Simulation summary

## La2Cu0.5Pd0.5O4 [I4/mmm], random alloy
DFT-HSE06 results
theoretical band gap: 1.77 eV

## tetragonal CCa₂Mn₂Si₂ [I4/mmm]
r²SCAN+rVV10 results
theoretical band gap: 0.00 eV

## YFeF6 [C2/m]
r²SCAN+U+rVV10 results
theoretical band gap: 3.92 eV

## InN₀.₀₃₃P₀.₉₆₇ [P6₃mc], random solid solution
DFT-HSE06 results
theoretical band gap: 1.25 eV